{"compound": "La5Te", "space_group": "P4/mmm", "method": "HSE06", "remark": "doubtful: it includes the strain energy of another functional's geometry", "formation energy [eV per atom]": -0.5}